Computed values

r2SCAN gives substitutional Cl on the O site complexed with a H interstitial in monoclinic ZrO₂ (charge +2, at a 3-fold site of O, C1 symmetry, local vibrational mode: the highest of 2, mainly a stretch of O-H) a proportion of the vibrational mode's kinetic energy localised on the hydrogen of the defect of 0.94 and a squared amplitude of the normalised mass-weighted eigenvector on one O atom at a distance of 0.97 Å from the defect H of 0.06.